Calculations on the neutral v_Cu defect in 3R-CuLaO2 (under -1.5% of biaxial strain in the (0001) plane (on the ordered crystal's own axes), 28-atom cell) with r2SCAN yield a theoretical widest gap near the Fermi level of 3.114 eV and a theoretical gap between filled and empty levels of 0.000 eV.
Calculations on the (0001) face of α-quartz SiO2 (5.5 Å film) with HSE06@PBE yield an ionization energy of 9.61 eV. Measurements on SiO2 (amorphous) find an ionisation energy of 9.4 eV.
With PBE+D3(BJ), we obtain for Hg2Mg2S3Se (R3m, #160) (remark: doubtful: it includes the strain energy of another functional's geometry) an energy of formation of -0.77 eV/atom.
With LDA, we obtain for the As_Si defect (site 3 of 4) in Ge2Si (P3m1, #156) (1 in 12) (remark: doubtful: it includes the strain energy of another functional's geometry) a substitution energy of 0.57 eV.
Calculations on the (100) face of Al3Ga (P2_1/m, #11) (6.6 Å film) with PBEsol yield a density of states within about 0.2 eV of the Fermi level of 0.413 states/eV per atom.
Calculations on the (110) face of PdPtFe2 (Pmmm, #47) (4.3 Å film) with PBEsol yield a mean distance to the nearest neighbour of 2.504 Å, a distance between the film's outermost nuclei of 2.281 Å and a shortest distance between two atoms of 2.459 Å.
With PET-OMat-S (machine-learned potential), we obtain for the neutral v_Sb defect in NiSb2 (Pnnm, #58) (24-atom cell, Ni-rich) a defect formation energy of 1.45 eV.
Calculations on the neutral v_Hg defect (next to 3 Se and 1 Te) in Hg2SeTe (R3m, #160) (28-atom cell) with PBEsol yield a mean outward shift of the defect site's first shell of neighbours of -0.166 Å and a largest shift of a host atom of 0.313 Å.
With LDA, we obtain for the Zn_Cu defect (site 2 of 3) in Al8Cu3Ru (C222, #21) (1 in 9) a density of states within about 0.4 eV of the Fermi level of 0.392 states/eV per atom.
With r2SCAN, we obtain for γ-AlTi (P4/mmm, #123) a density of states within about 0.4 eV of the Fermi level of 0.796 states/eV per atom, a Drude plasma energy (mean over directions) of 5.011 eV, a Drude plasma energy (in the basal plane) of 5.198 eV, a Drude plasma energy (along c) of 4.613 eV, a resistivity times mean free path, ρλ (mean over directions) of 9.117 10⁻¹⁶ Ω m² and a resistivity times mean free path, ρλ (in the basal plane) of 8.480 10⁻¹⁶ Ω m².
Calculations on Ga5AlIn2As8 (Cm, #8) with PET-OMat-S (machine-learned potential) yield a shear modulus (Hill average) of 32.45 GPa, a Young's modulus (Hill average) of 81.98 GPa, a highest zone-centre vibration of the computed cell of 333.6 cm⁻¹, an energy of mixing from InGa3As4 and InAl3As4 in the Amm2 structure of 0.097 meV/atom, a Poisson's ratio (Hill average) of 0.263 and a Vickers hardness (empirical estimate) of 4.900 GPa.
With MACE-MPA-0 (machine-learned potential), we obtain for NbTaO5 (Pmc2_1, #26) an energy of formation of -2.81 eV/atom.